Computed values

When the magnesium zinc tungsten nitride MgZn2WN4 [I-42m] is calculated with GGA-PBEsol (remark: doubtful), the directional harmonic mean hole mass ⟨1/mh*⟩⁻¹ is 0.881 m_e.
When the cesium rubidium gold phosphide Cs3RbAu2P2 [Pm] is calculated with PBEsol+D3(BJ), the directional harmonic mean hole mass ⟨1/mh*⟩⁻¹ is 0.933 m_e.
When Ge2BiSbSe6 [R3] is calculated with r2SCAN+D3(BJ), the directional harmonic mean hole mass ⟨1/mh*⟩⁻¹ is 0.418 m_e, the frequency of the highest optical mode at Γ in the computed cell is 321.4 1/cm and the excess enthalpy over a mechanical mixture of R-3 GeBiSe3 and R-3 GeSbSe3 is 0.079 meV per atom.
We ran AM05 on Al7P2As2Sb3 [I-4m2] and found that its directional harmonic mean hole mass ⟨1/mh*⟩⁻¹ is 0.234 m_e.
When AlInGaBAs4 [Pm] is calculated with HSEsol (remark: doubtful), the directional harmonic mean hole mass ⟨1/mh*⟩⁻¹ is 0.184 m_e.
We ran r2SCAN+D3(BJ) on the hafnium zirconium titanium sulfide HfZrTiS6 [Cm] and found that its directional harmonic mean hole mass ⟨1/mh*⟩⁻¹ is 0.714 m_e.
We ran LDA on CaB2SiO6 [R-3] and found that its directional harmonic mean hole mass ⟨1/mh*⟩⁻¹ is 2.534 m_e.
When GaAlB2P4 [Amm2] is calculated with r²SCAN, the directional harmonic mean hole mass ⟨1/mh*⟩⁻¹ is 0.271 m_e.
We ran rVV10 on Ge2Bi2S5 [P-3m1] (remark: doubtful) and found that its directional harmonic mean hole mass ⟨1/mh*⟩⁻¹ is 0.354 m_e.
When the magnesium zinc selenide MgZnSe2 [R-3m] is calculated with GGA-PBEsol (remark: doubtful), the directional harmonic mean hole mass ⟨1/mh*⟩⁻¹ is 0.533 m_e.
We ran rev-vdW-DF2 on Cs3RbCu2P2 [Pm] and found that its directional harmonic mean hole mass ⟨1/mh*⟩⁻¹ is 1.032 m_e.
We ran TM on the rubidium indium oxide RbInO2 [R3m] (remark: doubtful) and found that its directional harmonic mean hole mass ⟨1/mh*⟩⁻¹ is 1.867 m_e.
We ran r²SCAN on Sr4As2ClBr [P2/m] and found that its directional harmonic mean hole mass ⟨1/mh*⟩⁻¹ is 0.723 m_e.
We ran GGA-PBEsol on PTaO4 [Cm] and found that its directional harmonic mean hole mass ⟨1/mh*⟩⁻¹ is 1.677 m_e.
We ran mBJ on BaRhPO6 [P312] (remark: doubtful) and found that its directional harmonic mean hole mass ⟨1/mh*⟩⁻¹ is 1.876 m_e.
We ran AM05 on the lanthanum copper oxide La3CuO6 [P2/m] and found that its directional harmonic mean hole mass ⟨1/mh*⟩⁻¹ is 2.445 m_e.
We ran r²SCAN on the cesium sodium lithium selenide Cs4Na3LiSe4 [I-42m] and found that its directional harmonic mean hole mass ⟨1/mh*⟩⁻¹ is 1.149 m_e, its frequency of the highest optical mode at Γ in the computed cell is 257.2 1/cm and its excess enthalpy over a mechanical mixture of P4/nmm CsNaSe and P4/nmm CsLiSe is 8.960 meV per atom.
We ran r2SCAN+D3(BJ) on Bi3SbS4Te2 [Cm] and found that its directional harmonic mean hole mass ⟨1/mh*⟩⁻¹ is 0.803 m_e, its isotropic shear modulus μ (Hill approximation) is 20.96 GPa, its modulus of elasticity (Hill average) is 52.16 GPa, its frequency of the highest optical mode at Γ in the computed cell is 250.4 1/cm and its νH is 0.244.
We ran mBEEF on Rb2TlNO4 [Imm2] (remark: doubtful) and found that its directional harmonic mean hole mass ⟨1/mh*⟩⁻¹ is 2.701 m_e.
We ran rSCAN on the strontium titanium lead oxide Sr2TiPbO6 [Fm-3m] and found that its directional harmonic mean hole mass ⟨1/mh*⟩⁻¹ is 1.161 m_e.
When RbGaPH [P3m1] is calculated with GGA-PBEsol, the directional harmonic mean hole mass ⟨1/mh*⟩⁻¹ is 0.580 m_e, the isotropic shear modulus μ (Hill approximation) is 25.66 GPa, the modulus of elasticity (Hill average) is 63.15 GPa, the elastic stiffness coefficient c11 is 98.54 GPa and the elastic stiffness coefficient c12 is 26.13 GPa.
We ran rev-vdW-DF2 on CdPb3SSeTe2 [Cm] and found that its directional harmonic mean hole mass ⟨1/mh*⟩⁻¹ is 0.145 m_e.
When GaAl4As4Sb [Imm2] is calculated with GGA-PBEsol, the directional harmonic mean hole mass ⟨1/mh*⟩⁻¹ is 0.195 m_e, the isotropic shear modulus μ (Hill approximation) is 37.02 GPa, the modulus of elasticity (Hill average) is 93.81 GPa, the νH is 0.267 and the Vickers hardness (empirical model) is 5.591 GPa.
When Cs2NaInBr2Cl4 [I4/mmm] is calculated with GGA-PBEsol (remark: doubtful), the directional harmonic mean hole mass ⟨1/mh*⟩⁻¹ is 1.351 m_e.